Calculated properties

| Crystal | Space group | Theory | Computed band-gap energy [eV] |
|---|---|---|---|
| InGaAl₆P₈ | Cm, No. 8 | HSE06 | 2.33 |
| ZrAgF₆ | Fm3̄m, No. 225 | rSCAN | 0.00 |